Computed values

* Y2PtIn3 [Pmm2]: DFT-r2SCAN ε_2 at 3 eV excluding the intraband (Drude) term 12, ε_2 at 5 eV excluding the intraband (Drude) term 7.5
* Ba2IrS [P21/m]: r²SCAN+rVV10 (ρλ)_max (worst transport axis) 715 ×10⁻¹⁶ Ω m²
* monoclinic silver chromium thiophosphate [P2/c]: r²SCAN+rVV10 net magnetic moment μ 0.00 Bohr magnetons per atom
* hexagonal Sc3Ir2Zn3 [P-62m]: DFT-r2SCAN R(450 nm) 53 %, R(550 nm) 52 %, R(633 nm) 61 %, R(650 nm) 62 %